crystal  symmetry  case  method  result  measured
Pd2CuSn  No. 139  -  r2SCAN  a-axis lattice constant 4.069 Å; unit cell dimension c 7.405 Å; D_calc 10.70 g/cm3; mean distance to the closest neighbouring atom 2.751 Å; shortest Pd nearest-neighbour distance 2.751 Å; distance from Pd to its farthest first-shell neighbor 2.877 Å  Pd2CuSn (cabriite): density 10.7 g/cm³
SrCdAsI  No. 166  -1% biaxial strain parallel to (0001)  HSE06+D3(BJ)  calculated minimum direct energy gap 1.713 eV; strain energy per atom 1.581 meV atom⁻¹; average in-plane stress (tensile positive) -0.832 GPa  -